r²SCAN-D4//ωB97X-D3(BJ) run on gaseous ZrMeCl⁻, doublet, anion of: chloro(methyl)zirconium finished: electronic energy difference E(quartet) − E(doublet) = 0.12 eV
ωB97M(2) with measured sublimation enthalpies and rev-vdW-DF2's formation energy of the solid run on reaction Ta(CH3)3Cl2(g) + 7 SiH4(g) → TaSi2(s) + 3 SiH3CH3(g) + 2 SiH3Cl(g) + 13/2 H2(g) (remark: the same calculation in ωB97M-V missed its lab check) finished: ΔH_298K for the reaction = -3.47 eV
PBE0-D3(BJ)//ωB97X-D3(BJ) run on gas-phase dissociation InBr3(NHMe2) → InBr2(NHMe2) + Br (remark: not checked against measurements) finished: dissociation energy at 0 K = 3.48 eV
HSE06 ΔSCF on r²SCAN+rVV10 geometries run on α-cristobalite SiO2(101) with 4.9 single silanols per nm², C atom (in C9H24HfN3O3; bonded to 3 H and N; one of 3 alike) of the adsorbed product of the step O-Hf(NEtMe)3* + O3 → O-Hf(NEtMe)2(NMeCHMe-OOOH)* (earlier: Hf(NEtMe)4 binds at O-H and loses NEtMe as HNEtMe), coverage 0.61 per nm² (remark: its lab check passed, but had no case like this; the product may have lower forms) finished: E_B(C 1s) (adsorbate-free surface E_vac = 0, calibrated to one experimental line) = 290.81 eV
r²SCAN ΔSCF run on InGaZnO4 (amorphous, low density, 5.24 g/cm³), Zn atom (neighbours O at 1.98, 2.04, 2.09 and 2.14 Å; nearest metal Zn at 2.90 Å; 1.67 Å from the defect) at an O vacancy (charge +2; the missing O was bonded to 2 Ga and 1 Zn; nearest metals Zn at 1.7 Å, Ga at 2.6 Å, Ga at 2.8 Å, Ga at 3.6 Å and Ga at 3.7 Å) (remark: not checked against measurements; a learned potential made the glass; includes a lasting rearrangement of the glass; without the cell's charged background, about 0.2 eV higher per unit of positive charge) finished: Zn 2p XPS binding energy shift vs. the mean over Zn atoms in the defect-free film = 0.84 eV
r²SCAN+SOC + Boltzmann transport with a constant mean free path run on B2 CdAu, structure optimized with r2SCAN (remark: not checked against measurements; the lattice has imaginary phonons at 295 K in one or more functionals) finished: three-axis-averaged transverse orbital Δρ/ρ(0) at Bℓ = 100 T nm (ℓ the mean free path) = 0.40 %, three-axis-averaged transverse orbital Δρ/ρ(0) at Bℓ = 1000 T nm (ℓ the mean free path) = 17 %, orbital Δρ_∥/ρ_0 averaged over three axes at Bℓ = 100 T·nm = 0.20 %, orbital Δρ_∥/ρ_0 averaged over three axes at Bℓ = 1000 T·nm = 6.9 %
scalar-relativistic CCSD(T) run on pair of neutral C and Sb atoms in vacuum, lowest state found, E(AB) − E(A) − E(B) (remark: not checked against measurements) finished: interatomic potential at 1.8 Å = -3.089 eV
PBEsol run on nickel monoaluminide (NiAl) [No. 221], ledge along [010] on the (100) surface terminated by the Al layer, single-height unreconstructed steps separated by 5.7 Å terraces on (201), edge termination ranked second in stability by PBEsol at the centre of the chemical potential window, lowest coordination number 6 on Al, surplus of 0.5 Al atoms per period with respect to bulk and terraces, evaluated at the Al site having 6 neighbours out to 2.98 Å finished: displacement u_⊥ from the bulk lattice site (normal to the vicinal plane, positive outwards) = -0.05 Å, mean bond strain with respect to the bulk crystal = 0.8 %
PBEsol ΔSCF on r²SCAN+rVV10 geometries run on gaseous isobutane, C atom (bonded to H and 3 C), isolated molecular species finished: C 1s ionization potential (IP, relative to vacuum, aligned to one experimental line) = 290.77 eV, C 1s core-level shift with respect to C bound to 4 H atoms in gaseous CH4 = -0.07 eV
LDA run on wurtzite GaN alloyed with Sc at 45.8% of the cation sites, stress-free, Ga26Sc22N48 SQS supercell, one configuration (remark: not checked against measurements) finished: basal-plane static dielectric constant at fixed strain = 11.32, ε_33^S (static) = 14.94
r2SCAN run on LN (LiNbO3) [No. 161], cleavage along the (11-20) plane, LiNbO3-type structure, a corrugated cut whose sides interlock by 0.73 Å, with O outermost on both sides (remark: this cut was chosen for its relaxed work, and a flat one may break fewer bonds) finished: traction at a rigid opening displacement of 1.4 Å = 15.6 GPa, traction at a rigid opening displacement of 1.9 Å = 8.25 GPa, traction at a rigid opening displacement of 2.6 Å = 3.12 GPa, traction at a rigid opening displacement of 3.6 Å = 0.66 GPa
PBE0-D3(BJ)//ωB97X-D3(BJ) run on electron-induced cleavage of a free Ru(CO)2(PH3) molecule into neutral Ru(CO)(PH3), the CO⁺ fragment ion and 2 outgoing electrons (remark: not checked against measurements; a ground state's spin is unsure) finished: 0 K thermochemical threshold energy = 15.93 eV